Simulation summary

1. an O vacancy with added N near the interface of monoclinic HfO2(001) on amorphous SiO2, 0.2 Å into the monoclinic HfO2 from interface 1: DFT (r2SCAN) (remark: one site in one model; includes a wider rearrangement of the stack; not checked against measurements) detachment energy of nitrogen as a free atom, with the charge state staying at +1 5.65 eV
2. gas-phase dissociative electron attachment e⁻ + B(allyl)Cl2 → BCl2 + allyl⁻: PBE0-D3(BJ)//ωB97X-D3(BJ) (remark: not checked against measurements) Eth (thermochemical, 0 K) 3.24 eV
3. bare W(110) slab, Mo atom (in F5Mo; bonded to 5 F, and to 2 W of the surface) of the adsorbed product of the step MoF6 → MoF5* + F*, surface coverage 0.88 nm⁻²: RPBE ΔSCF on r2SCAN+rVV10 geometries (remark: not checked against measurements; the product may have lower forms; about the mean of a spin-split line; less sure for a transition metal in a compound) Mo 3d5/2 binding energy shift relative to Mo bonded to 6 F in gas-phase MoF6, with the work function of the adsorbate-free surface added -9.48 eV
4. α-Al2O3 (R-3c), F on O's site next to a vacancy of Al, in its lowest form at each charge: DD-r2SCAN (remark: its two charges lie on unlike sites or axes; not checked against measurements) charge-state transition level (-/2-) referenced to the VBM 2.83 eV, pressure derivative of the (-1/-2) level position above the valence-band maximum 5 meV/GPa, pressure coefficient of the depth of the (-1/-2) charge transition level below the conduction band edge 46 meV/GPa
5. wurtzite ZnO (P63mc), F on O's site next to N on O's site, in its lowest form at each charge: hybrid DFT (HSE06) (remark: not checked against measurements) minimum principal component of the elastic dipole tensor for q = 0 (positive = expansive) 4.7 eV, middle principal value of the elastic dipole tensor Pij at q = 0 (positive = expands the crystal) 5.0 eV, largest eigenvalue of the defect force-dipole tensor at charge 0 (positive when the defect expands the lattice) 5.6 eV
6. amorphous In-Ga-Zn-O (In:Ga:Zn = 4:1:1), Ga atom (bonded to 4 O; 2.81 Å from the defect) at an O vacancy holding two H (charge 0; as two H on metals; the missing O was bonded to 3 In and 1 Ga; nearest metals In at 2.2 Å, In at 2.2 Å, In at 2.2 Å, Ga at 2.3 Å and In at 3.1 Å): DFT (r2SCAN) (remark: not checked against measurements; a learned potential made the glass; with the core hole its sign may differ) initial-state contribution to the Ga 1s binding energy shift from the average over Ga atoms in the defect-free film -0.25 eV, Ga 1s BE shift (initial state only, same atom, defective minus pristine) -0.08 eV
7. dimerized Ge(100)-(2×1) slab with one Ge–OH and one Ge–H bond per dimer (all Ge–OH on the same side of the row), band of the antisymmetric Hf-N stretch of N bonded to two C and Hf (mixed with the rock of CH3 bonded to N; one mode per cell) at the reacting site after the step O-H* + Hf(NMe2)4 → O-Hf(NMe2)3* + HNMe2, cell area 1.3 nm²: r2SCAN+rVV10 (remark: not checked against measurements; this method's intensities are noisy on Si and Ge, and weak ones by twofold or more; the product may have lower forms) infrared band strength per cell for out-of-plane polarisation 0.0 km/mol
8. bare (100) face of MgO, C atom (bonded to 2 H, O and C) of intact adsorbed EtOH, surface coverage 0.71 nm⁻²: r2SCAN on r2SCAN+rVV10 geometries C Bader charge (ground state) 0.49 e, Bader charge on C in the core-hole state, including the charge of the hole -0.56 e, Bader electrons gained by the adsorbate upon core-hole creation (overestimates the charge transfer) 0.12
9. three-step thermal ALD of Al3Sc on the Al/Sc-terminated (111) surface of Al3Sc with Sc(acac)3, AlI3 and H2 pulsed in that order, doses: 10 Pa for 2 s then 100 Pa for 10 s then 100 Pa for 10 s, with 5 s purges, acac: acetylacetonate: a mean-field microkinetic model on RPBE//rev-vdW-DF2 (worse than guessing on published processes) (remark: this model missed its lab check; the model has no sink for the precursor's carbon, so any that stays limits growth; no growth of Al3Sc; that may be false, as this functional puts deposition too far uphill) net Al deposition per ALD cycle at 100 °C -0.12 atoms/nm², net Sc deposition per ALD cycle at 100 °C -0.038 atoms/nm², net Al deposition per ALD cycle at 200 °C -0.19 atoms/nm², net Sc deposition per ALD cycle at 200 °C -0.062 atoms/nm²
10. interfacial Ti in the Cu(111)/N-TaN(0001) coincidence interface (N-terminated TaN, WC structure type), solute on the most compressed Cu site, one per 0.66 nm², 4:3 cell match, 30° rotation, TaN strain -0.6% and -0.6%: DFT (r2SCAN) (remark: not checked against measurements; an idealized interface, with no sites tried inside the TaN; the two sides sheared, so it depends on the coverage) energy change on moving the solute from a substitutional site in bulk Cu to the segregation site -0.46 eV
11. HfZrO4 (Pc), Ge migration by the interstitial mechanism, an ordered alloy, path: the lowest for long-range travel along one line, charge +4: DFT (PBEsol) (remark: a rival form or path lies close; not checked against measurements) minimum eigenvalue of ΔPij = Pij(saddle) − ⟨Pij(ground state)⟩, averaged over orientations, P being the elastic dipole tensor (positive for expansion) -14.1 eV, middle principal value of the elastic dipole difference between the transition state and the orientational average of the ground state, positive for expansion -3.9 eV, largest principal value of the saddle-point elastic dipole tensor relative to the orientationally averaged ground-state dipole tensor (positive for lattice expansion) 7.9 eV
12. amorphous In-Ga-Zn-O (In:Ga:Zn = 2:3:1), O atom (bonded to 1 In and 2 Ga; 3.07 Å from the defect) at an O vacancy holding one H (charge -1; as H on metal; the missing O was bonded to 1 In, 2 Ga and 1 Zn; nearest metals Zn at 1.5 Å, Ga at 1.8 Å, Ga at 2.1 Å, Zn at 2.6 Å and In at 3.6 Å): DFT (r2SCAN) (remark: not checked against measurements; a learned potential made the glass; metals trap two of the electrons, and in HSE06 such forms are almost never as stable as charge +1; without the cell's charged background, about 0.2 eV higher per unit of positive charge; with the core hole its sign may differ) initial-state contribution to the O 1s binding energy shift from the average over O atoms in the defect-free film 0.14 eV, O 1s BE shift (initial state only, same atom, defective minus pristine) -0.10 eV
13. (2×1)-reconstructed Si0.5Ge0.5(100) with each dimer atom capped by one H, reaction Ge-H* + Ru(tmm)(CO)3 → Ge-Ru(CO)3(tmm·H)* (Ru(tmm)(CO)3 = tricarbonyl(trimethylenemethane)ruthenium), 1.22 nm² surface unit cell, gas-phase pressure of 10 Pa: transition-state theory on rev-vdW-DF2//r2SCAN+rVV10 (remark: this method missed its lab check on sticking probabilities; from a constrained structure, not a true saddle; one random arrangement of the alloy; with estimated vibrations) log10(r_net / s⁻¹) per site at 150 °C, competing reactions neglected -13.2, log10(r_net / s⁻¹) per site at 250 °C, competing reactions neglected -10.8, log10(r_net / s⁻¹) per site at 350 °C, competing reactions neglected -9.2, log10(r_net / s⁻¹) per site at 450 °C, competing reactions neglected -8.3
14. reaction cyclo[C(C)CCHCHCH]* → cyclo[CCCHCHCH]* + C* on Al/Ni-terminated NiAl(110): RPBE//rev-vdW-DF2 energy barrier for the surface reaction from the adsorbed initial state 0.83 eV
15. titanium diboride (P6/mmm), Si hopping between interstitial positions: RPBE on r2SCAN geometries (remark: not checked against measurements) migration energy in the (001) plane 3.01 eV, upper bound on the migration barrier for three-dimensional diffusion 3.29 eV, E_int − E_min, with E_int for the true interstitial and E_min for the lowest-energy form, on a host site 2.42 eV, interstitial migration energy Em along a path that never takes a substitutional site 0.60 eV
16. single Cl atom inserted into amorphous Ti35Si22N43, in one cell, at the most stable site, with nearby atoms Si 2.29, Ti 2.65, Ti 2.82, Ti 2.87, Ti 3.01, Ti 3.35 Å away: DFT (r2SCAN) (remark: a most stable site has a host atom moved to another place, and a lower one may have been missed; a learned potential made the glass) lowest of the three local vibrational mode (LVM) frequencies of Cl in the frozen host 162 cm^-1, Cl vibrational frequency (host atoms fixed, middle of three modes) 229 cm^-1, vibration frequency of the stiffest of the three chlorine modes in a static host 261 cm^-1
17. bulk crystalline InF3 (R-3c), etch reaction InF3(s) + 2 CO(g) → InF3(CO)2(g): RPBE//r2SCAN+rVV10 (remark: only r2SCAN+rVV10 has a lab check's verdict) energy of the overall reaction per atom removed 1.42 eV
18. amorphous oxide of In and Ga in the atomic ratio 1:1, H atom (neighbours Ga at 1.71 Å (which has 4 O), In at 1.98 Å (5 O); nearest O at 2.35 and 2.47 Å) at interstitial H (charge -1; as H on metal; nearest metals Ga at 1.7 Å, In at 2.0 Å, Ga at 3.3 Å, In at 3.3 Å and In at 3.4 Å): LAK on r2SCAN geometries (remark: such values missed their lab check, which had only other elements; a learned potential made the glass; usually not the lowest form at this charge) C_Q (e²qQ/h) of ²H 0.071 MHz, EFG tensor asymmetry 0.12
19. gaseous Ni(CO)4, name: tetracarbonylnickel: r2SCAN-D4//ωB97X-D3(BJ) (remark: not checked against measurements; the double hybrid and the other functionals disagree) IP_vert 9.11 eV
20. initially clean TiN(100) with 5.6 nm⁻² of N replaced, each by 2 O, 0.71 nm² surface cell: r2SCAN+rVV10 (remark: a rebuilt layer, which a real surface needn't reach) work function 4.39 eV, ΔWF vs. unmodified surface 1.59 eV
21. Cr_Mo+V_Se defect complex in free-standing 2H-MoSe2 single layer: rev-vdW-DF2 (remark: not checked against measurements) formation energy when neutral (from bcc Cr, bcc Mo and solid Se) 3.59 eV
22. W at the Cu Σ11 (113) symmetric tilt GB with [1-10] tilt axis (fcc), solute replacing Cu at 2.2 Å from the GB plane, coverage of 1 atom per 0.85 nm²: DFT (r2SCAN) (remark: this method missed its lab check) energy change on moving the solute from a substitutional site in bulk Cu to the segregation site -0.14 eV
23. gaseous PtI2, name: platinum diiodide: ωB97X-D3(BJ) center-to-ligand Pt-I separation 2.440 Å, I–Pt–I interatomic angle 180 degrees
24. slab model of the monoclinic ZrO2 (-101) surface (P21/c, free-standing, 16 cation layers), nothing adsorbed on either face: r2SCAN+rVV10 (remark: not checked against measurements) surface energy (mean of both faces) 1.65 J/m2, relative energy with the bulk monoclinic (P21/c) phase set to zero 228.0 meV per cation, absolute value of the vacuum-level discontinuity across the film 0.00 eV